Relaxed structures from a DFT study of a free-standing (101) film of 5 cation layers cut from tetragonal (P42/nmc) Hf0.5Zr0.5O2; indexed on a 3.6 × 3.6 × 5.2 Å cell, Hf and Zr in alternate planes, with 3 NH3 taken up on each face per 45 Å² cell

They can include metastable forms, forms that only their symmetry keeps from distorting, and reference structures, such as a clean host or a free molecule. Many lattices were held, and may come from another functional. Learned potentials proposed many of the starting structures, and made any amorphous part.

A film (18 H, 10 Hf, 6 N, 40 O and 10 Zr atoms), relaxed in r2SCAN+rVV10:
84
Lattice="7.1594 0 0 3.5797 6.2971 0 0 0 32.2" pbc="T T F"
H 3.498 5.221 6.998
H 2.6 3.851 7.156
H 2.326 1.609 7.278
H 5.11 1.591 7.312
H 6.713 1.8 7.648
N 2.912 4.69 7.63
H 1.54 0.201 7.682
H 9.219 5.23 7.867
N 2.181 0.918 8.003
N 5.77 1.951 7.989
H 3.099 0.421 8.232
H 5.619 2.963 8.19
O 7.874 5.999 8.975
O 5.428 4.266 9.272
O 8.795 3.508 9.551
O 0.12 0.154 9.672
Hf 3.524 4.374 9.982
O 3.676 2.215 10.137
Zr 5.35 1.034 10.158
Zr 1.601 1.534 10.229
Hf 7.14 4.564 10.281
O 6.891 2.426 10.798
O 9.012 5.528 11.191
O 6.007 6.133 11.184
O 4.05 4.189 11.964
O 5.179 1.536 12.437
O 1.749 2.02 12.374
O 7.185 4.368 12.497
Hf 6.961 2.405 13.02
Zr 5.342 5.553 13.053
Hf 3.531 2.57 13.225
Zr 8.759 5.739 13.198
O 7.145 0.234 13.484
O 3.423 0.364 13.806
O 5.322 3.661 14.041
O 9.372 3.988 14.069
O 7.298 2.334 15.067
O 3.6 2.362 15.318
O 5.301 5.87 15.445
O 8.9 6.059 15.489
Hf 3.458 0.463 16.08
Hf 7.147 0.533 16.089
Zr 8.999 3.623 16.067
Zr 5.311 3.655 16.109
O 7.175 4.442 16.662
O 3.582 4.586 16.718
O 1.755 1.73 16.909
O 5.437 1.815 17.034
O 3.301 0.214 18.12
O 7.218 0.412 18.138
O 9.069 3.78 18.381
O 5.363 3.949 18.603
Hf 7.323 4.693 18.948
Zr 1.827 1.548 19.006
Zr 5.539 1.68 19.104
Hf 3.578 4.857 19.103
O 7.287 2.603 19.697
O 8.934 6.026 19.69
O 3.64 2.163 19.799
O 4.902 6.184 20.188
O 3.005 4.301 21.005
O 7.097 4.863 20.95
O 5.638 1.696 21.387
O 1.698 1.938 21.884
Hf 3.774 2.585 21.914
Zr 8.977 5.841 21.909
Hf 7.157 3.074 21.969
Zr 5.426 6.017 22.19
O 5.263 3.939 22.51
O 3.707 0.626 22.624
O 3.537 6.152 22.938
O 8.209 4.396 23.177
H 2.238 3.662 23.886
H 6.944 1.174 23.984
N 6.801 2.196 24.127
N 3.161 3.159 24.09
H 6.91 5.142 24.307
H 5.857 2.373 24.45
H 3.796 3.856 24.46
N 6.064 5.668 24.594
H 3.023 2.411 24.758
H 7.455 2.594 24.788
H 2.805 0.172 25.125
H 5.492 5.094 25.202

A film (18 H, 10 Hf, 6 N, 40 O and 10 Zr atoms), relaxed in r2SCAN+rVV10:
84
Lattice="7.1594 0 0 3.5797 6.2971 0 0 0 32.3" pbc="T T F"
H 3.53 4.958 7.019
H 1.897 1.469 7.313
H 4.63 1.59 7.349
H 4.534 3.67 7.302
H 5.612 0.294 7.59
N 4.178 4.543 7.677
H 7.479 1.717 7.77
H 4.996 5.15 7.795
N 5.165 1.082 8.044
N 1.297 1.871 8.023
H 8.633 2.882 8.141
H 3.703 0.138 8.523
O 6.507 5.972 8.948
O 8.869 4.173 9.356
O 7.06 0.095 9.725
O 5.493 3.54 9.684
Hf 3.604 4.358 10.029
Zr 1.759 1.096 10.232
Zr 5.526 1.487 10.164
O 3.471 2.162 10.186
Hf 7.183 4.5 10.378
O 7.389 2.384 10.842
O 5.403 5.604 11.211
O 8.342 6.093 11.199
O 3.185 4.205 12.032
O 1.955 1.569 12.506
O 5.402 1.935 12.465
O 7.143 4.341 12.529
Hf 7.317 2.389 13.107
Zr 8.974 5.59 13.084
Zr 5.544 5.727 13.24
Hf 3.634 2.565 13.277
O 7.185 0.214 13.559
O 3.707 0.33 13.856
O 9.009 3.703 14.089
O 5.01 3.956 14.117
O 7.069 2.328 15.15
O 3.566 2.357 15.354
O 9.01 5.893 15.518
O 5.41 6.039 15.561
Hf 3.683 0.468 16.148
Zr 5.32 3.637 16.135
Zr 8.994 3.659 16.139
Hf 7.169 0.515 16.17
O 7.148 4.449 16.726
O 3.572 4.568 16.769
O 5.401 1.747 16.982
O 1.752 1.816 17.089
O 3.828 0.233 18.191
O 7.109 0.395 18.203
O 5.27 3.813 18.456
O 8.951 3.962 18.667
Hf 7.012 4.706 19.032
Zr 5.334 1.565 19.071
Zr 1.668 1.702 19.145
Hf 3.581 4.84 19.19
O 3.538 2.226 19.845
O 7.057 2.585 19.756
O 5.377 6.053 19.773
O 9.363 6.176 20.234
O 7.146 4.818 21.05
O 4.141 4.336 21.101
O 1.559 1.731 21.464
O 5.475 1.976 21.948
Zr 5.334 5.91 21.929
Hf 7.199 3.032 22.02
Hf 3.42 2.625 22.085
Zr 8.918 6.029 22.255
O 3.472 0.592 22.624
O 9.041 3.992 22.559
O 3.645 6.229 22.973
O 6.057 4.395 23.314
H 5.272 3.917 23.733
H 7.441 1.24 24.118
N 7.605 2.256 24.205
N 3.859 3.04 24.17
H 1.417 2.431 24.461
H 7.489 5.208 24.48
H 3.398 3.799 24.655
N 8.322 5.782 24.653
H 4.291 2.429 24.852
H 6.994 2.678 24.894
H 4.414 0.333 25.101
H 8.95 5.295 25.281

A film (18 H, 10 Hf, 6 N, 40 O and 10 Zr atoms), relaxed in r2SCAN+rVV10:
84
Lattice="7.1594 0 0 3.5797 6.2971 0 0 0 32.3" pbc="T T F"
H 7.038 4.864 6.995
H 5.403 1.429 7.293
H 0.981 1.513 7.333
H 8.05 3.587 7.305
H 1.99 0.238 7.583
N 7.691 4.467 7.66
H 3.826 1.674 7.755
H 8.505 5.08 7.764
N 1.528 1.021 8.03
N 4.804 1.827 8.007
H 4.982 2.837 8.13
H 0.065 0.079 8.509
O 10.024 5.917 8.931
O 5.222 4.134 9.346
O 3.417 0.044 9.708
O 9.02 3.488 9.667
Hf 7.124 4.303 10.01
Zr 1.881 1.439 10.149
O 6.986 2.113 10.11
Zr 5.283 1.04 10.207
Hf 3.537 4.453 10.367
O 3.758 2.331 10.835
O 8.913 5.549 11.195
O 4.69 6.058 11.198
O 6.686 4.126 12.011
O 1.74 1.959 12.445
O 5.523 1.514 12.484
O 3.473 4.294 12.515
Hf 3.695 2.332 13.062
Zr 5.36 5.522 13.058
Zr 9.071 5.69 13.221
Hf 7.151 2.526 13.298
O 3.553 0.195 13.393
O 7.266 0.254 13.869
O 5.328 3.645 14.065
O 8.447 3.976 14.177
O 3.344 2.291 15.103
O 6.955 2.266 15.369
O 5.519 5.832 15.48
O 8.909 6.103 15.596
Hf 7.308 0.376 16.081
Zr 5.403 3.625 16.118
Zr 8.97 3.629 16.141
Hf 3.554 0.562 16.261
O 3.598 4.562 16.587
O 7.168 4.368 16.877
O 1.727 1.728 16.951
O 4.885 1.944 17.234
O 7.056 0.464 18.147
O 3.119 0.155 18.226
O 9.104 3.81 18.448
O 5.283 3.995 18.826
Zr 1.77 1.588 19.056
Hf 7.3 4.695 19.062
Zr 5.448 1.753 19.228
Hf 3.522 4.946 19.244
O 7.252 2.644 19.785
O 8.839 6.072 19.788
O 3.523 2.107 19.963
O 1.173 0.007 20.309
O 2.911 4.34 21.098
O 6.995 4.921 21.062
O 5.558 1.767 21.481
Hf 3.679 2.64 22.041
Zr 8.879 5.902 22.015
O 1.599 1.998 22.094
Hf 7.066 3.14 22.096
Zr 5.333 6.09 22.301
O 5.167 4.002 22.63
O 3.634 0.683 22.739
O 10.595 6.2 23.04
O 8.119 4.465 23.295
H 2.156 3.734 24.006
H 6.838 1.23 24.088
N 6.693 2.25 24.242
N 3.073 3.226 24.219
H 6.81 5.216 24.418
H 5.752 2.423 24.576
H 3.712 3.914 24.596
N 5.965 5.749 24.694
H 2.917 2.48 24.885
H 7.355 2.639 24.901
H 2.708 0.259 25.215
H 5.385 5.187 25.305

A film (18 H, 10 Hf, 6 N, 40 O and 10 Zr atoms), relaxed in r2SCAN+rVV10:
84
Lattice="7.1594 0 0 3.5797 6.2971 0 0 0 33.3" pbc="T T F"
H 7.354 4.883 7.005
H 1.821 1.465 7.309
H 6.24 1.516 7.33
H 6.342 3.604 7.313
H 5.228 0.245 7.585
N 6.696 4.487 7.666
H 3.403 1.698 7.763
H 5.88 5.099 7.761
N 5.694 1.027 8.03
N 2.426 1.853 8.022
H 2.251 2.863 8.155
H 7.154 0.093 8.512
O 4.356 5.933 8.935
O 9.161 4.176 9.347
O 3.807 0.064 9.72
O 5.351 3.504 9.652
Hf 7.254 4.316 10.006
Zr 5.345 1.461 10.149
O 7.401 2.133 10.064
Zr 1.936 1.047 10.211
Hf 3.687 4.472 10.373
O 3.45 2.358 10.841
O 5.472 5.545 11.193
O 9.703 6.088 11.223
O 7.746 4.091 12.001
O 5.503 2.099 12.38
O 1.669 1.53 12.472
O 3.742 4.322 12.553
Hf 3.533 2.325 13.039
Zr 9.013 5.478 13.05
O 3.692 0.202 13.197
Zr 5.284 5.746 13.223
Hf 7.216 2.55 13.314
O 7.042 0.345 13.86
O 9.071 3.581 14.12
O 5.992 4.074 14.208
O 4.13 2.133 15.024
O 1.903 0.15 15.375
O 7.297 2.367 15.488
O 8.806 5.861 15.474
Hf 7.077 0.37 16.021
Zr 5.399 3.476 16.086
Zr 8.854 3.784 16.16
O 3.677 4.541 16.194
Hf 3.618 0.574 16.306
O 7.021 4.658 16.825
O 5.498 1.604 17.126
O 2.385 2.116 17.192
O 0.534 0.172 18
O 5.201 3.868 18.45
O 9.037 4.443 18.369
O 3.718 0.396 18.457
Hf 7.057 4.702 18.989
Zr 1.789 1.525 19.066
Zr 5.269 1.802 19.181
O 7.229 2.58 19.207
Hf 3.604 4.895 19.254
O 3.438 2.627 19.858
O 5.485 5.947 20.061
O 5.979 0.137 20.163
O 7.614 4.593 20.976
O 3.741 4.663 21.357
O 1.563 1.875 21.496
O 5.468 2.418 21.495
Hf 3.397 2.71 22.002
Zr 9.064 5.884 22.063
Zr 5.278 6.038 22.115
Hf 7.188 3.121 22.303
O 3.676 0.649 22.458
O 7.114 0.372 23.019
O 9.056 4.017 23.021
O 6.051 4.578 23.257
H 4.881 3.595 24.136
N 4.092 2.923 24.221
N 7.309 2.509 24.595
H 4.365 2.062 24.699
H 3.331 3.381 24.71
H 8.196 2.05 24.767
H 7.519 5.972 24.75
H 6.583 1.859 24.886
H 9.105 5.811 25.047
H 7.265 3.368 25.132
N 4.691 0.008 25.358
H 8.068 5.97 26.295
